First-principles data

IrAl in No. 221, substitutional Co on the Al site | PBEsol on r2SCAN geometries (remark: not checked against measurements) | dissolution energy of Co with elemental bulk Co and Al as reference states: 2.04 eV
RhSi in Pnma, Zr on Rh's site, rich limits set by the pure elements or spontaneous vacancies, ignoring other compounds | PBEsol on r2SCAN geometries (remark: not checked against measurements; may not be converged with the cell's size) | Zr impurity formation energy in the Rh-rich limit, referenced to bulk Zr: 1.73 eV | Zr impurity formation energy in the Si-rich limit, referenced to bulk Zr: -0.04 eV
RuSi in Pm-3m, Co on Si's site, rich limits set by the pure elements or spontaneous vacancies, ignoring other compounds | PBEsol on r2SCAN geometries (remark: not checked against measurements; a structure wasn't relaxed in its final electronic state; may not be converged with the cell's size) | Co impurity formation energy in the Ru-rich limit, referenced to bulk Co: 0.55 eV | Co impurity formation energy in the Si-rich limit, referenced to bulk Co: 1.47 eV
V2AlC in No. 194, substitutional Ge on the C site | PBEsol on r2SCAN geometries (remark: not checked against measurements) | defect formation energy of dissolved Ge, carbon chemical potential from diamond, Ge from its bulk: 4.84 eV
TiSi in No. 62, substitutional Ag on the Si site, rich limits from the elemental reference phases or the onset of spontaneous vacancy formation, neglecting secondary compound phases | r²SCAN (remark: not checked against measurements) | Ag impurity formation energy in the Ti-rich limit, referenced to bulk Ag: 0.97 eV | Ag impurity formation energy in the Si-rich limit, referenced to bulk Ag: 2.58 eV
HfC in Fm-3m, Cd on C's site | optB86b-vdW on r2SCAN geometries (remark: not checked against measurements) | defect formation energy of dissolved Cd, carbon chemical potential from diamond, Cd from its bulk: 5.86 eV
extra nickel atom in organosilicate glass (SiCOH) with one methyl group per three Si, defect charge +2, EF at mid-gap, mean over cells (lowest-energy site in each) | HSE06 on r2SCAN geometries (remark: not checked against measurements; the glass is a bond-switching model) | solution energy relative to an isolated Ni atom: -0.03 eV
OsAl in No. 221, substitutional Rh on the Al site, rich limits from the elemental reference phases or the onset of spontaneous vacancy formation, neglecting secondary compound phases | r²SCAN (remark: not checked against measurements) | Rh impurity formation energy in the Os-rich limit, referenced to bulk Rh: 1.19 eV | Rh impurity formation energy in the Al-rich limit, referenced to bulk Rh: 2.08 eV